First-principles data

[r2SCAN] FeSi-type RuSi (space group P213): heat of formation = -0.7 eV/atom [experiment: RuSi (phase not stated): formation enthalpy = -67 kJ/mol (298 K)]
[PET-OMat-S (machine-learned potential)] Cs5AgSe3 (space group P-62m): heat of formation = -0.9 eV/atom
[r²SCAN+D3(BJ)] In4Se3S (space group P3m1): heat of formation = -0.7 eV/atom
[PBEsol] zincblende GeSn: heat of formation = 0.0 eV/atom
[PBE] Br4CsKPd (space group #47): heat of formation = -1.3 eV/atom
[MACE-MPA-0 (machine-learned potential)] AlC4SiZr6 (space group #187): heat of formation = -0.8 eV/atom
[PET-OMat-S (machine-learned potential)] SnGe4Te5 (space group R3m): heat of formation = -0.1 eV/atom
[PBE] Sb2VW (space group #164): heat of formation = 0.3 eV/atom
[PBE+D3(BJ)] ReS2Se2Sn (space group #156): heat of formation = -0.1 eV/atom
[LDA] ScInN2 (space group P4/mmm): heat of formation = -1.3 eV/atom
[PBEsol] BiGeScTe4 (space group #66): heat of formation = -0.4 eV/atom
[PBEsol] Cd2MgF6 (space group P-3m1): heat of formation = -2.6 eV/atom